Simulation summary

| formula | space group | theory | formation energy [eV per atom] |
|---|---|---|---|
| cubic Na₃TlTe₃ | Pm3̄m, No. 221 | MACE-MPA-0 (machine-learned potential) | -0.58 |